DFT results

According to PBEsol ΔSCF on r2SCAN+rVV10 geometries, a surface Rh atom (bonded to 9 Rh, and to C and 2 Co of the adsorbate; 0.1 Å above the adsorbate-free surface's top heavy atom) beside intact adsorbed dicobalt hexacarbonyl tert-butylacetylene on bare (111)-oriented rhodium surface (coverage 1.01 per nm²) (remark: its lab check passed, but had no case like this; partly dissociated, with a bond stretched by over 18%; at best metastable, as a reacted form is lower) has an E_B(Rh 3d5/2) (E_F = 0, calibrated to one experimental line) of 307.25 eV and a Rh 3d5/2 relative binding energy (substrate line set to zero) of 0.03 eV.